DFT results

[r2SCAN on HSE06 geometries] cubic GaAs, arsenic-site chlorine, charge +1, spin 1/2, about C3v symmetry, nucleus: Cl with 3 Ga at 2.58 to 2.60 Å, part of the defect, 3.04 Å from the atom with the most spin (remark: this charge is never the stable one; the isotropic part lacks core polarization; in a test radical the isotropic part was over 25% off the all-electron value): ³⁵Cl isotropic HFCC = 131 MHz, b(³⁵Cl) (with A∥ = a + 2b) = 7.01 MHz
[ωB97M-V/C-PCM//B3LYP-D4 with no outer waters] conversion of aqueous [Zn(H2O)6]²⁺ to [Zn(C6H5O)(H2O)5]⁺ by uptake of C6H5O⁻ and loss of H2O, ligand, in any protonation state: phenolate (remark: the same calculation in ωB97M-V/SMD missed its lab check): common logarithm of the equilibrium binding constant at 25 °C = 11.6